DFT results

Y4CS2 (Cmmm) by SCAN -> density of states N(E) averaged over approximately E_F ± 0.4 eV 0.462 states/eV per atom
ScRhNi4 (F-43m), neutral rhodium-site vacancy, 24 atoms per supercell by DFT-HSE06 -> density of states N(E) averaged over approximately E_F ± 0.4 eV 0.528 states/eV per atom, DOS spin polarization near E_F -53.88 %, total magnetization of the cell 10.38 Bohr magnetons, largest local magnetic moment (spin contribution) 0.793 Bohr magnetons
Ca2Mg2Cu, film with its surfaces parallel to the (11-20) planes, about 8 Å thick, orientation given in the ordered crystal's axes, with lithium in place of the outermost calcium by DFT-HSE06 -> vacuum work function 3.41 eV
WCo8(001) surface (I4/mmm), 7.0 Å thick layer by HSEsol (remark: doubtful: it includes the strain energy of another functional's geometry) -> specific surface energy 2.33 J m⁻²
Sn3Ge2 (Cm), antimony incorporated on the tin sublattice (site 6 of 6), 1 of 18 replaced by DFT-r2SCAN -> cell length a 10.90 Å, cell parameter along the b axis 5.500 Å, lattice constant c 8.384 Å, average distance from the dopant site to its 8 nearest neighbors 3.163 Å, relative variation of the volume per atom 0.169 %
HfZr2N (Immm), neutral hafnium-site vacancy, 36 atoms per supercell by SG4 -> density of states N(E) averaged over approximately E_F ± 0.4 eV 0.673 states/eV per atom
TiV2Si6 (C222) by SevenNet-l3i5 (machine-learned potential) -> formation energy -0.51 eV per atom
SiO2 (P212121), Te substituting for Si (site 1 of 2), 1 in 8 by GAM -> substitutional energy 6.58 eV
rock-salt NiO, antimony incorporated on the nickel sublattice, 1 of 16 replaced by DFT-HSE06 (remark: not the ground state) -> total magnetization of the cell 29 Bohr magnetons, largest local magnetic moment (spin contribution) 1.690 Bohr magnetons
CaZnGe (P63/mmc), Ni substituting for Zn, 1 in 8 by DFT-HSE06 -> substitutional energy 0.50 eV
Ti2CSb(11-20) surface (R-3m), 9.6 Å thick layer by r²SCAN+rVV10 -> density of states N(E) averaged over approximately E_F ± 0.2 eV 0.626 states/eV per atom
RhCoCu2Al6 (P3m1) by optPBE-vdW -> density of states N(E) averaged over approximately E_F ± 0.4 eV 0.342 states/eV per atom
BaAgSn (P4/nmm) by SevenNet-l3i5 (machine-learned potential) -> formation energy -0.51 eV per atom
Ti4Ni2P3(010) surface (Amm2), 21.4 Å thick layer by DFT-r2SCAN (remark: doubtful: the smearing may have much effect on the result) -> vacuum work function 3.65 eV
Hf4CuZn (P4/mcc) by DFT-PBEsol -> computed VBM–CBM gap 0.00 eV
MgPb3SnS5 (R3m), (11-20) surface, 4.0 Å film by DFT-HSE06 -> EA 2.70 eV